{"formula": "Ag2CdS2", "sg": "P2_1/c, No. 14", "xc": "DFT (PBEsol)", "remark": "doubtful", "unit cell dimension b [Å]": 7.705, "unit cell dimension c [Å]": 6.826, "angle between the a and c axes of the conventional cell [°]": 113.0}
{"formula": "Pb3SnS4", "sg": "Pmm2, No. 25", "case": "ε_[010] = -1.2%, uniaxial", "xc": "rev-vdW-DF2", "average volume per atom [Å^3/atom]": 26}
{"formula": "C6H12As2O8", "sg": "P-1, No. 2", "xc": "rVV10", "bulk elastic modulus [GPa]": 13}
{"formula": "Mg2Al", "sg": "Cmcm, No. 63", "xc": "OFR2", "average volume per atom [Å^3/atom]": 20}
{"formula": "ordered GaTe0.5Se0.5", "sg": "P6_3mc, No. 186", "case": "(0001) biaxial strain, ε = +1.6%", "xc": "DFT-LDA", "remark": "without LO-TO splitting", "top zone-centre optical mode [cm^-1]": 295}
{"formula": "ordered Cd0.5Hg0.5Se", "sg": "P-4m2, No. 115", "xc": "r2SCAN meta-GGA", "C44 [GPa]": 21.05, "Voigt-Reuss-Hill Poisson ratio ν_VRH": 0.373, "longitudinal sound velocity v_l (polycrystalline) [km/s]": 3.241, "polycrystalline shear wave velocity [km/s]": 1.460, "Θ_D (elastic) [K]": 159.0}
{"formula": "InRhF6", "sg": "R-3, No. 148", "xc": "DFT-LDA", "formation enthalpy [eV/atom]": -2.3}
{"formula": "Y6UO12", "sg": "R-3, No. 148", "xc": "HSE06 hybrid DFT", "computed direct band gap [eV]": 3.821}
{"formula": "Hf2RuNiBi2", "sg": "I-42d", "xc": "DFT (PBEsol)", "formation enthalpy [eV/atom]": -0.4}
{"formula": "Sr3Ni2O5", "sg": "Cmmm, No. 65", "xc": "r2SCAN meta-GGA", "density ρ [g/cm^3]": 5.623, "average nearest-neighbor distance ⟨d_NN⟩ [Å]": 2.089, "a [Å]": 3.823, "unit cell dimension b [Å]": 20.63, "unit cell dimension c [Å]": 3.446, "mean distance between the nickel site and the 4 closest atoms [Å]": 1.912}
{"formula": "Au6ZnGa", "sg": "Fmmm, No. 69", "xc": "r2SCAN meta-GGA", "density of electronic states g(E) within roughly 0.4 eV on either side of the Fermi level [states/eV per atom]": 0.263}
{"formula": "Rh2Ni7", "sg": "Fmmm, No. 69", "xc": "SevenNet-l3i5 (machine-learned potential)", "Voigt–Reuss–Hill shear modulus [GPa]": 76.27, "E_Hill [GPa]": 205.4, "Voigt-Reuss-Hill Poisson ratio ν_VRH": 0.347, "longitudinal sound velocity v_l (polycrystalline) [km/s]": 5.784, "polycrystalline shear wave velocity [km/s]": 2.802, "Θ_D (elastic) [K]": 412.8}
{"formula": "Ag2Al2SeS3", "sg": "C2, No. 5", "xc": "PBEsol+D3", "conduction-band effective mass [m_e]": 0.20}
{"formula": "Zr3NbTi2Ge4", "sg": "Amm2, No. 38", "xc": "SCAN", "R at 589 nm [%]": 49.88, "optical constant n at 589 nm": 3.455, "extinction coefficient at 589 nm": 2.780, "optical constant n at 193 nm": 2.009, "extinction coefficient at 193 nm": 2.775}
{"formula": "Hf6IrCo", "sg": "I4/mmm, No. 139", "xc": "MACE-MPA-0 (machine-learned potential)", "lowest ω_opt(Γ) (< 0 if imaginary) [cm^-1]": 52.69}
{"formula": "Cd2Zn4STe2Se3", "sg": "Cm, No. 8", "case": "(001) biaxial strain, ε = -3%", "xc": "r2SCAN meta-GGA", "mean in-plane stress (negative in compression) [GPa]": -3.430}